formula, symmetry, case, method, remark, result
β-Si3N4(0001) substrate with reactive-site densities of 6.0 NH2/nm² and 6.0 NH/nm², -, "reaction N-H* + SiMe3(NC4H8) → N-SiMe3* + pyrrolidine (first ligand exchange), slab model with a 1.50 nm² lateral cell", HSE06-D3(BJ)//r2SCAN+rVV10, r2SCAN+rVV10 missed its lab check on barriers, "surface reaction barrier from the adsorbed reactant, E_act 1.63 eV; transition-state energy relative to the separated reactants 0.92 eV; ΔE‡_rev (adsorbed products) 1.78 eV; effective energy barrier including the desorption step (largest climb from any state to any later state) 1.63 eV"
reaction Al(N(CH3)2)2(Me-amd)* → Al(N(CH3)2)2* + Me-amd* on Al-terminated θ-CuAl2(001), -, "Me-amd: N,N'-dimethylacetamidinate", RPBE//rev-vdW-DF2, -, "reaction barrier measured from the adsorbed reactant 0.10 eV; Ea,app (from the gas-phase reactant) 0.03 eV"
reaction Ta(N(CH3)2)* + H* → Ta* + HN(CH3)2* on N-terminated ε-TaN(10-11), -, -, optB88-vdW//rev-vdW-DF2, this method puts whole depositions too far uphill, ΔE of reaction with adsorbates at infinite separation 1.26 eV
an adatom of Ti on free-standing monolayer SnO, -, -, dielectric-dependent range-separated hybrid r2SCAN, the same atoms are lower as another defect; such values missed their lab check, (+/2+) defect level above the top of the valence band 1.81 eV; (+/2+) defect level below the bottom of the conduction band 3.81 eV; vacuum-aligned ε(+2/+1) -5.25 eV; (0/+) defect level above the top of the valence band 3.03 eV; (0/+) defect level below the bottom of the conduction band 2.59 eV; vacuum-aligned ε(+1/0) -4.02 eV
w-ZnO:Cd with Cd at 50% of cation sites, -, "zero stress, single Zn24Cd24O48 SQS, monodomain state", DFT-HSE06, not checked against measurements, elastic stiffness coefficient c11 (Voigt notation) 169 GPa; elastic stiffness coefficient c12 (Voigt notation) 107 GPa; elastic stiffness coefficient c13 (Voigt notation) 95 GPa; elastic stiffness coefficient c33 (Voigt notation) 156 GPa; elastic stiffness coefficient c44 (Voigt notation) 31 GPa
amorphous In-Ga-Zn oxide (In:Ga:Zn = 5:1:6), -, "O atom (neighbours Zn at 2.02 Å (which has 4 O), In at 2.08 Å (5 O), In at 2.33 Å (4 O), In at 2.36 Å (6 O); 4.62 Å from the defect) at an O vacancy holding one H (charge 0; as H on metal; the missing O was bonded to 3 In and 1 Zn; nearest metals Zn at 1.9 Å, In at 2.5 Å, Zn at 2.6 Å, In at 2.6 Å and In at 2.8 Å)", HSE06 on r2SCAN geometries, a learned potential made the glass; the structure isn't a minimum in HSE06; it may ionize in a larger cell; this form is never the stable one in HSE06, spin-up minus spin-down s-electron count in the atomic PAW sphere 0.010 electrons; p-projected spin density integrated over the atomic PAW sphere 0.034 electrons
a-InZnO (In:Zn = 1:3), -, "In atom (bonded to 5 O; to 6 O without the defect; 2.30 Å from the defect) at an O vacancy (charge +2; the missing O was bonded to 1 In and 4 Zn; nearest metals Zn at 2.0 Å, Zn at 2.0 Å, In at 2.3 Å, Zn at 2.8 Å and Zn at 2.9 Å)", HSE06 on r2SCAN geometries, "such values missed their lab check, which had only other elements; a learned potential made the glass", ¹¹⁵In quadrupolar coupling constant C_Q 158 MHz
Nb, Im-3m, Be on Nb's site, r2SCAN + defect scattering theory, -, residual resistivity per atomic percent in the dilute limit 4.54 μΩ cm per at.%
"germanium (100) surface, initially bare with p(2×2) buckled dimers, with 7.8 × 10¹⁴ Br atoms/cm² adsorbed", -, "periodic surface cell, 1.28 nm² in area", r2SCAN+rVV10, "a rebuilt layer, which a real surface needn't reach; from a provisional projection", "average ICOHP per intact Ge–Ge back bond before the surface is modified, for a lifted surface Ge that goes on to bind 2 added Br -4.64 eV; ICOHP_avg of the unbroken back bonds to Ge following modification (raised surface Ge bearing 2 added Br) -4.64 eV"
non-crystalline In–Ga–Zn oxide with [In]:[Ga]:[Zn] = 2:1:1, -, "O atom (bonded to 3 In and 1 Zn; 3.88 Å from the defect) at an O vacancy (charge +2; the missing O was bonded to 2 In and 2 Zn; nearest metals Zn at 2.2 Å, Zn at 2.4 Å, In at 2.5 Å, In at 2.7 Å and Ga at 2.9 Å)", DFT-r2SCAN, "not checked against measurements; a learned potential made the glass; includes a lasting rearrangement of the glass; without the cell's charged background, about 0.2 eV higher per unit of positive charge; with the core hole its sign may differ", initial-state ΔBE(O 1s) vs. the O mean in the defect-free film -0.01 eV; defect-induced initial-state shift in the O 1s binding energy of the same atom 0.18 eV
"monoclinic (P21/c) ZrO2 with La on 6.25% of the cation sites, Al on 6.25% of the cation sites and compensating vacancies on 3.12% of the O sites", -, "stress-free, one quasi-random Zr28La2Al2O62 cell", r2SCAN+rVV10, not checked against measurements; the polar phase is strongly distorted, ΔE relative to the polar Pca2_1 phase -15.9 meV per formula unit
a free-standing (010) film of 6 cation layers cut from polar orthorhombic (Pca21) Hf0.5Zr0.5O2, -, "polar axis c, Hf and Zr in alternate planes, at +3% biaxial strain, bare", r2SCAN on r2SCAN+rVV10 geometries, not checked against measurements, "surface energy per unit area (mean of both faces, relative to the equally strained crystal) 1.81 J/m2; ΔE vs. unstrained bulk m-phase (P21/c) 641.5 meV per cation; parent-crystal energy at the film's strain, referenced to the bulk monoclinic P21/c phase at zero strain 110.7 meV per cation; magnitude of the vacuum potential step across the slab 0.00 eV"
unimolecular decomposition of SiHFClI(g) to SiFClI(g) and H(g), -, -, r2SCAN-D4//ωB97X-D3(BJ), not checked against measurements, dissociation energy at 0 K 3.64 eV
a-InZnO (In:Zn = 1:1), -, "Zn atom (bonded to 4 O; 3.69 Å from the defect) at an O vacancy (charge 0; the missing O was bonded to 2 In and 3 Zn; nearest metals Zn at 1.7 Å, In at 2.0 Å, Zn at 2.2 Å, Zn at 2.6 Å and In at 2.6 Å)", HSE06 on r2SCAN geometries, such values missed their lab check; a learned potential made the glass, ⁶⁷Zn NMR quadrupolar coupling parameter C_Q 25.0 MHz
the reaction Mo(NH3)Br3* → Mo(NH2)Br3* + H* on Mo/N-terminated β-Mo2N(001), -, -, r2SCAN+rVV10//rev-vdW-DF2, "the same calculation in rev-vdW-DF2 missed its lab check; may include the slab's own magnetism; the barrier may be far too high, as the path may not begin at the reactant's lowest pose", reaction barrier measured from the adsorbed reactant 0.63 eV
adsorbed CH3NC(CH3)NCH2 on the Ni-terminated (100) surface of δ-Ni2Si (axis convention b < a < c), -, -, rev-vdW-DF2, -, "minimum bond length from adsorbed-species carbon to surface nickel 1.99 Å; minimum bond length from adsorbed-species nitrogen to surface silicon 1.79 Å; minimum bond length from adsorbed-species nitrogen to surface nickel 1.91 Å; r_max(C–N), adsorbate-internal bonds 1.46 Å; d_C–C of the adsorbed species 1.50 Å"
dissociative electron attachment to gas-phase GaCl2Br yielding Br⁻ and GaCl2, -, -, ωB97M-V//ωB97X-D3(BJ), not checked against measurements, thermochemical threshold Eth(0 K) 0.23 eV
CH3NC(CH)O adsorbed on the Ru (10-11) facet, -, -, r2SCAN+rVV10//rev-vdW-DF2, the same calculation in rev-vdW-DF2 missed its lab check, "formation energy ΔEf with respect to gaseous CH4, H2O, NH3 and H2 2.74 eV"
reaction AlH(Cp)* → Al(Cp)* + H* on Al-terminated γ-TiAl(110), -, -, r2SCAN+rVV10//rev-vdW-DF2, the same calculation in rev-vdW-DF2 missed its lab check; the slab's lower magnetic state isn't used, reaction barrier measured from the adsorbed reactant 0.56 eV
bimolecular oxidative-addition reaction between MoCl4(g) and SiH4(g) producing MoH(SiH3)Cl4(g), -, -, transition-state theory with Eckart tunneling on PBE0-D3(BJ)//ωB97X-D3(BJ), "the same calculation in ωB97M-V missed its lab check on rates; part of the path wasn't followed, so the barrier may be higher; needs a change of spin, so may be far slower; may be far slower at low pressure; a path in another spin may be far faster", decadic logarithm of the infinite-pressure rate coefficient in cm³ s⁻¹ molecule⁻¹ for the singlet route at 100 °C -31.4; decadic logarithm of the infinite-pressure rate coefficient in cm³ s⁻¹ molecule⁻¹ for the singlet route at 200 °C -27.6; decadic logarithm of the infinite-pressure rate coefficient in cm³ s⁻¹ molecule⁻¹ for the singlet route at 300 °C -25.1; decadic logarithm of the infinite-pressure rate coefficient in cm³ s⁻¹ molecule⁻¹ for the singlet route at 400 °C -23.3
gas-phase reaction TaCl5 + CH3OH → Ta(CH3O)Cl4 + HCl, -, -, ωB97X-D3(BJ), -, "ΔS‡(298 K, 1 bar) relative to separated reactants on the singlet surface -155.1 J/(mol K); ZPE correction to the singlet barrier height measured from the isolated reactants -8.7 kJ mol⁻¹"
gaseous TiI2, -, name: titanium diiodide, CCSD(T)//ωB97X-D3(BJ), "not checked against measurements; a ground state's spin is unsure; probably a little low, as the bonds to iodine come out too short", anion vertical electron detachment energy (VEDE) 1.63 eV
H2O2 adsorbed on Rh(111), -, -, detailed balance with unit sticking on rev-vdW-DF2, "this method missed its lab check on binding energies; some starts fell apart, so it may be short-lived", log10 of the rate constant for desorption in s⁻¹ at 200 °C 9.1; log10 of the rate constant for desorption in s⁻¹ at 300 °C 10.2; log10 of the rate constant for desorption in s⁻¹ at 400 °C 10.9
gaseous LuOCl, -, name: chlorooxolutetium, ωB97M-V//ωB97X-D3(BJ), not checked against measurements, vertical IP 9.17 eV; adiabatic ionization energy (AIE) 8.66 eV; EA (vertical) 1.52 eV; EA_ad 1.63 eV; anion vertical electron detachment energy (VEDE) 1.69 eV
bare Ru(0001) versus amorphous SiO2 with 4.1 OH per nm², -, "initial uptake of bis(2,4-dimethylpentadienyl)ruthenium after the inhibitor acetylacetone (enol) (100 Pa; a full layer wherever it stays), precursor at 10 Pa", transition-state theory on r2SCAN+rVV10 (no better than guessing on published processes), "this method missed its lab check on sticking probabilities; first steps on ideal surfaces, not a film's selectivity; one patch of a glass that a learned potential made; the slab has a lower form; this approach missed its lab check on selectivity; uptake on Ru(0001) may be too high; uptake on SiO2 is rough", log10 of the uptake selectivity for Ru(0001) over SiO2 (ratio of rates) at 150 °C -1.0; log10 of the uptake selectivity for Ru(0001) over SiO2 (ratio of rates) at 250 °C -2.0; log10 of the uptake selectivity for Ru(0001) over SiO2 (ratio of rates) at 350 °C -2.0
a-InGaZnO4 (cooling rate 3 K/ps), -, "O atom (bonded to 3 Ga; 2.80 Å from the defect) at an O vacancy (charge +2; the missing O was bonded to 1 In and 2 Ga; nearest metals Ga at 2.2 Å, In at 2.5 Å, Ga at 2.7 Å, Ga at 3.2 Å and In at 3.7 Å)", DFT-r2SCAN, "not checked against measurements; a learned potential made the glass; includes a lasting rearrangement of the glass; without the cell's charged background, about 0.2 eV higher per unit of positive charge; with the core hole its sign may differ", initial-state ΔBE(O 1s) vs. the O mean in the defect-free film 0.55 eV; defect-induced initial-state shift in the O 1s binding energy of the same atom 0.21 eV
Mo(cyclo[C(CHCH3)CHCHCHCHCH])(PhEt) adsorbed on Mo(110), -, PhEt: ethylbenzene, RPBE//rev-vdW-DF2, the same calculation in rev-vdW-DF2 missed its lab check, "formation energy relative to Mo(s), CH4(g) and H2(g) 17.42 eV"
uncovered (100) face of copper, -, "O atom (in O2; bonded to O, and to 2 Cu of the surface; one of 2 alike) of reacted O3 (split into O (on Cu) and O2 (on Cu)), adsorbate coverage of 0.99 per nm²", RPBE ΔSCF on r2SCAN+rVV10 geometries, other products may be lower, Fermi-referenced O 1s XPS binding energy calibrated to a single measured peak 530.36 eV
zinc-blende SiGe, -, "V_Si–Ga_Si complex, chemically ordered alloy, total spin moment of 0 μ_B in the +1 charge state and 1 μ_B in the 0 charge state", DFT-HSE06, "the same atoms are lower as another defect; the carrier changes its orbital on the way; such barriers missed their lab check, and real ones can be far lower", "Eb (Marcus), electron capture, q = +1 1.60 eV; classical hole trapping barrier from configuration-coordinate potential energy curves, defect charge 0 before capture 0.00 eV; non-radiative hole-capture barrier by Marcus theory, starting from charge state 0 0.00 eV"
gas-phase reaction Zr(OtBu)4 + H2O → Zr(OH)(OtBu)3 + tBuOH, -, -, ωB97M(2)//PBE0-D3(BJ), not checked against measurements; the saddle lies below the separated products; the reactants first form a complex; the barrier from the reactants' complex may be much higher, "enthalpy of activation, ΔH‡, at T = 298 K for a single step, with separated reactants as the zero of enthalpy -8.2 kJ mol⁻¹"
gaseous RuOCl3⁻, -, "singlet, anion of: trichlorooxoruthenium", ωB97X-D3(BJ), -, Ru–O distance 1.631 Å; distance between the central Ru atom and a coordinating Cl atom 2.283 Å; Cl-Ru-Cl bond angle 99 deg; angle subtended at Ru by Cl and O 118 deg
zinc blende AlN with Cr on 16.7% of the cation sites, -, "stress-free, one quasi-random Al40Cr8N48 cell", HSE06 on r2SCAN+rVV10 geometries, not checked against measurements, energy relative to the wurtzite-type (B4) structure 47.5 meV per formula unit